## KCu$_2$H$_3$ (Cmcm, orthorhombic)
r²SCAN shifted to the HSE06 gap results
n(0): 2.12
optical dielectric constant: 4.51
refractive index at 589 nm: 2.31
static electronic birefringence: 0.476
refractive-index anisotropy at 589 nm: 0.659
Abbe number: 6.5

## NaTlO (Pmmn, orthorhombic)
r²SCAN+rVV10 shifted to the HSE06 gap results
calculated offset of the absorption onset above the band gap: 0.92 eV
direct absorption onset at α = 10 μm⁻¹: 2.06 eV
linear absorption coefficient (direct transitions, 589 nm): 12 per μm
η$_{max}$ of an ideal 0.5 μm thick solar cell (direct transitions only): 10.4 %

## Ge$_2$Sb$_2$Te$_5$ (Cm, monoclinic)
r²SCAN+rVV10 results
closest Ge–Te contact distance: 2.73 Å
closest Sb–Te contact distance: 2.85 Å

## ThCs2Br4F2 (C2/m, No. 12)
r²SCAN+rVV10 results
calculated smallest direct gap: 4.79 eV
calculated band gap including spin-orbit coupling: 4.63 eV

## K$_4$PbU$_3$O$_{12}$ (Im$\bar{3}$m, cubic)
DFT-HSE06 results
calculated band gap: 3.33 eV

## TlSrFe2Br8 (P1)
r²SCAN+U+rVV10 results
Br 4p-band center vs. VBM (occupied states): -2.32 eV

## Eu2AtBr3 (P63mc)
r²SCAN+rVV10 results
Br 4p-band center vs. VBM (occupied states): -4.74 eV

## CsCd(SCN)$_3$ (P2$_1$/c, monoclinic)
r²SCAN shifted to the HSE06 gap results
direct absorption onset at α = 1 μm⁻¹: 4.36 eV
calculated offset of the absorption onset above the band gap: 0.15 eV
direct absorption onset at α = 10 μm⁻¹: 4.62 eV
linear absorption coefficient (direct transitions, 589 nm): 0.00 per μm
η$_{max}$ of an ideal 0.5 μm thick solar cell (direct transitions only): 0.0 %

## CsPbF$_5$ (Imma, orthorhombic)
r²SCAN shifted to the HSE06 gap results
direct absorption onset at α = 1 μm⁻¹: 5.39 eV
calculated offset of the absorption onset above the band gap: 0.48 eV
direct absorption onset at α = 10 μm⁻¹: 5.70 eV
linear absorption coefficient (direct transitions, 589 nm): 0.00 per μm
η$_{max}$ of an ideal 0.5 μm thick solar cell (direct transitions only): 0.0 %

## Mg$_6$RhBi$_2$ (P$\bar{6}$2m, hexagonal)
DFT-r2SCAN results
closest Mg–Rh contact distance: 2.71 Å
closest Mg–Bi contact distance: 2.97 Å

## C$_{20}$H$_{32}$Ag$_2$N$_6$O$_6$P$_2$ (P$\bar{1}$, triclinic)
r²SCAN+rVV10 results
ΔE$_{hull}$: 270 meV/atom
cohesive energy E$_c$: 4.48 eV atom⁻¹
ρ$_{calc}$: 2.00 g/cc

## Sn$_3$SbTe$_4$ (I4/mmm, tetragonal)
r²SCAN+rVV10 results
mean Bader effective charge Q$_B$ of Sn: 0.67 e
mean Bader effective charge Q$_B$ of Sb: 0.31 e
mean Bader effective charge Q$_B$ of Te: -0.58 e

## BaCa5Te6 (C2/m)
r²SCAN+rVV10 results
∂E$_g$/∂p: -69.4 meV/GPa
calculated ∂E$_g$/∂(ln V): 2.74 eV
calculated hydrostatic deformation potential of the lowest direct gap (dE/d ln V): 1.92 eV
incompressibility K: 39.6 GPa

## Sr$_2$(PO$_4$)Cl (Pbcm, orthorhombic)
DFT-r2SCAN results
closest P–O contact distance: 1.54 Å
closest Sr–O contact distance: 2.54 Å
closest Sr–Cl contact distance: 2.93 Å

## YAgAuZn (F$\bar{4}$3m, cubic)
DFT-r2SCAN results
average Bader volume per Y atom: 14.8 Å^3
average Bader volume per Ag atom: 20.0 Å^3
average Bader volume per Au atom: 24.9 Å^3
average Bader volume per Zn atom: 18.1 Å^3

## Ba$_4$Zn$_3$Ga (Pmm2, orthorhombic)
DFT-r2SCAN results
elastic stiffness constant C$_{11}$: 52.6 GPa
elastic stiffness constant C$_{12}$: 10.9 GPa
elastic stiffness constant C$_{13}$: 12.5 GPa
elastic stiffness constant C$_{22}$: 42.5 GPa
elastic stiffness constant C$_{23}$: 18.0 GPa
elastic stiffness constant C$_{33}$: 38.2 GPa

## Ni$_5$ZnAl$_4$ (P4/mmm, tetragonal)
DFT-r2SCAN results
worst-axis ρ$_{0λ}$: 9.35 ×10⁻¹⁶ Ω m²

## Ti$_6$ZnSb$_2$ (P$\bar{6}$2m, hexagonal)
DFT-r2SCAN results
density of states at the Fermi level with spin-orbit coupling: 0.67 per eV per atom

## RbNdSeS (R3m, rhombohedral)
r²SCAN+rVV10 shifted to the HSE06 gap results
remark: 4f levels left out
direct absorption onset at α = 1 μm⁻¹: 3.37 eV
calculated offset of the absorption onset above the band gap: 0.56 eV
direct absorption onset at α = 10 μm⁻¹: 3.49 eV
linear absorption coefficient (direct transitions, 589 nm): 0.00 per μm
η$_{max}$ of an ideal 0.5 μm thick solar cell (direct transitions only): 1.5 %

## Ag$_4$Ga (I4/m, tetragonal)
DFT-r2SCAN results
bare conduction-electron plasma energy E$_p$: 7.83 eV
minimum unscreened ħω_p over polarizations: 7.76 eV
Q$_{LSP}$ (−ε′/ε″) at 633 nm: 1.8
solar-weighted absorptance of an optically thick sample: 18 %
daylight transmittance of a 10 nm film: 35 %
bandwidth of hyperbolic dispersion: 0.00 eV

## CaYNi$_2$Si$_4$ (Amm2, orthorhombic)
DFT-r2SCAN results
worst-axis ρ$_{0λ}$: 24.4 ×10⁻¹⁶ Ω m²

## UAg3I2F6 (C2/m, No. 12)
r²SCAN+U results
magnetization: 0.044 T

## C$_{15}$H$_{10}$BrFO (P$\bar{1}$, triclinic)
r²SCAN+rVV10 results
electron effective mass at 13° from the normal to the ac plane: 1.9 m_e
m$_e$* at 13° from a: 13 m_e

## MnSbS$_2$Br (C2/m, monoclinic)
r²SCAN+rVV10 results
average electron effective mass: 0.52 m_e

## NbW$_4$Ir$_5$ (P4/mmm, tetragonal)
DFT-r2SCAN results
real part of the relative permittivity at 633 nm: 7.6
imaginary part of the dielectric function at 633 nm: 30

## La$_3$Ru$_8$P$_8$ (P4/mmm, tetragonal)
DFT-r2SCAN results
heat of formation: -1.01 eV atom⁻¹

## Tl$_2$PdBr$_3$Cl (Amm2, orthorhombic)
r²SCAN+rVV10 results
heat of formation: -0.79 eV atom⁻¹

## ordered BaGe$_{0.5}$Si$_{0.5}$ (Amm2, orthorhombic)
DFT-r2SCAN results
Im ε$_{inter}$ at ħω = 3 eV: 14
Im ε$_{inter}$ at ħω = 5 eV: 6.4

## CuAl$_5$Se$_8$ (P$\bar{4}$2m, tetragonal)
DFT-r2SCAN results
n-type DOS effective mass: 0.25 m_e
effective density of states in the conduction band at 300 K: 3.1e+18 per cm³
energy distance from the lowest conduction band to the next: 0.07 eV
effective mass of a hole (m*$_h$): 1.5 m_e
valence band DOS mass: 4.7 m_e
N$_V$ (300 K): 2.6e+20 per cm³

## CrNi$_7$ (P$\bar{6}$m2, hexagonal)
DFT-r2SCAN results
Drude plasma frequency: 3.77 eV
Fermi-surface rms average of v$_F$: 2.14 ×10⁵ m/s
ρλ: 8.59 ×10⁻¹⁶ Ω m²
lowest free-carrier plasma energy: 3.29 eV
ω$_p$,max: 3.99 eV
ρ$_{0λ}$ along the best axis: 7.99 ×10⁻¹⁶ Ω m²

## C8H6Br2HgN4 (P21/c)
r²SCAN+rVV10 results
n-type DOS effective mass: 6.6 m_e
effective density of states in the conduction band at 300 K: 4.2e+20 per cm³
energy distance from the lowest conduction band to the next: 0.00 eV
effective mass of a hole (m*$_h$): 1.5 m_e
valence band DOS mass: 1.5 m_e
N$_V$ (300 K): 4.8e+19 per cm³

## Sr$_3$NiInO$_6$ (P2$_1$/c, monoclinic)
r²SCAN+U results
net magnetization: 0.09 μ_B/atom